Formula	Symmetry	System	Functional	Remark	Result
alpha-alumina	R-3c	complex of C at the Al position and Ca at the Al position, charge 0, atom: Ca with 6 O at 2.06 to 2.32 Å and 1 C at 2.99 Å, part of the defect	PBEsol ΔSCF on r2SCAN geometries	such values missed their lab check, which had only other elements	Ca 2p binding energy minus that of calcium substituting for aluminum in charge state -1 0.88 eV
beta-Ga2O3	C2/m	Ca on Ga's site next to Ge on Ga's site, charge 0, on the Ga site with 6 O at 1.94 to 2.07 Å and the Ga site with 4 O at 1.84 to 1.87 Å, atom: Ca with 6 O at 2.20 to 2.31 Å, part of the defect	HSE06 ΔSCF on r2SCAN geometries	such values missed their lab check, which had only other elements	Ca 2p binding energy minus that of calcium substituting for gallium in charge state -1 0.48 eV
rhombohedral LaAlO3	R-3c	Ca on La's site next to Mg on Al's site, charge 0, atom: Ca with 10 O at 2.32 to 2.93 Å, part of the defect	PBEsol ΔSCF on r2SCAN geometries	such values missed their lab check, which had only other elements	Ca 2p binding energy minus that of calcium substituting for lanthanum in charge state -1 -0.25 eV